First-principles data

H-terminated diamond(100)-(2×1), one H per dimer atom, after adsorption of 2.0 HCl per nm² (1.01 nm² supercell) was studied in r2SCAN+rVV10 (remark: a rebuilt layer, which a real surface needn't reach; from a provisional projection), where its initial mean ICOHP of intact C–C backbonds, surface C later bonded to 1 added Cl equals -10.07 eV and its post-modification mean ICOHP of surviving C-C back bonds at surface C bonded to 1 added Cl equals -10.09 eV.